{"formula": "a-SiCN:H (21 at.% H, Si46N32C26H28)", "case": "reaction Si-H + HF → Si-F + H2 of one molecule with one Si-H bond, at one 1.49 Å bond picked as typical, with the attacked Si bonded to H at 1.49, N at 1.87, C at 1.88 and C at 1.98 Å, and the leaving H to 1 Si", "xc": "r²SCAN+rVV10", "remark": "this method missed its lab check on reaction energies; the glass is a bond-switching model; this glass's gap and easiest reactions may be those of defects", "reaction free energy (25 °C, 1 bar of each gas, by-product in the gas phase) [eV]": -1.55, "reaction free energy (400 °C, 1 bar of each gas, by-product in the gas phase) [eV]": -1.47, "reaction free energy (900 °C, 1 bar of each gas, by-product in the gas phase) [eV]": -1.40}
{"formula": "Si", "sg": "Fd-3m, no. 227", "case": "ordered alloy with Be on 1 of 16 Si sites, neutral Si15Be cell of symmetry F-43m, in shear on (111) along [11-2], other stresses relaxed", "xc": "r²SCAN", "true shear stress τ at γ = 42% [GPa]": 8.39}
{"formula": "reaction Ru(PhEt)(chd)* → Ru(cyclo[C(CHCH3)CHCHCHCHCH])(chd)* + H* on Ru(0001) precovered with 5.0 O per nm²", "case": "1.59 nm² cell, PhEt: ethylbenzene, chd: 1,3-cyclohexadiene", "xc": "optB88-vdW//rev-vdW-DF2", "remark": "the same calculation in rev-vdW-DF2 missed its lab check on clean surfaces' barriers", "E_a from the adsorbed reactant [eV]": 0.47, "change in apparent activation energy relative to the clean surface, both measured from the gas phase [eV]": 0.19}
{"formula": "tungsten silicide WSi2", "sg": "I4/mmm, no. 139", "case": "C11b structure, in hydrostatic tension", "xc": "r²SCAN", "lowest vibrational frequency of a small supercell at 6% average linear strain (rigid translations removed, imaginary shown as negative) [THz]": 2.12, "lowest vibrational frequency of a small supercell at 8% average linear strain (rigid translations removed, imaginary shown as negative) [THz]": 1.21}
{"formula": "Σ57 (445)[1-10] symmetric tilt grain boundary in CsCl-type NiAl", "xc": "r²SCAN", "remark": "not checked against measurements", "excess energy of the grain boundary per unit area [J/m²]": 1.089, "excess volume divided by interface area, δV [Å]": 0.37}
{"formula": "a free-standing (110) film of 6 cation layers cut from tetragonal (P42/nmc) Hf0.5Zr0.5O2", "case": "indexed on a 3.6 × 3.6 × 5.2 Å cell, Hf and Zr in alternate planes, with 2 × (O added as a peroxide) on each face per 26 Å² cell", "xc": "HSE06 on r²SCAN+rVV10 geometries", "remark": "not checked against measurements; it may have no barrier to the lower form; only metastable; the k-mesh can miss a band edge", "average ionization potential of the two surfaces [eV]": 8.86, "E_ea averaged over the two sides [eV]": 4.55, "calculated electronic band gap (counting any surface states) [eV]": 4.3}
{"formula": "non-crystalline In–Ga–Zn oxide with [In]:[Ga]:[Zn] = 1:3:6", "case": "O atom (neighbours Zn at 1.85 Å (which has 3 O), Zn at 1.90 Å (4 O), Zn at 1.94 Å (4 O); 2.81 Å from the defect) at an O vacancy (charge 0; the missing O was bonded to 1 In, 1 Ga and 1 Zn; nearest metals Ga at 1.7 Å, In at 1.8 Å, Zn at 2.5 Å, Zn at 3.3 Å and Zn at 3.5 Å)", "xc": "LAK with a full core hole on r²SCAN geometries", "remark": "such values missed their lab check; a learned potential made the glass", "shift in the O K-edge absorption threshold with respect to the same atom without the defect [eV]": -0.41, "O K-edge absorption centroid shift relative to the same atom without the defect [eV]": -0.03}
{"formula": "clean Ge(001)-2×1, strained by +1.5% in its plane", "case": "reaction SiH3CH3(g) → SiH2CH3* + H* (dissociative adsorption) at the two atoms of one dimer (bare Ge and bare Ge), 2.64 nm² cell", "xc": "HSE06-D3(BJ)//r²SCAN+rVV10", "remark": "r2SCAN+rVV10 missed its lab check on barriers", "activation energy from the adsorbed state [eV]": 0.70, "transition-state energy relative to the separated reactants [eV]": 0.06, "activation energy of the reverse reaction [eV]": 1.74, "maximum uphill energy along the reaction pathway, from any state to any later one [eV]": 0.70}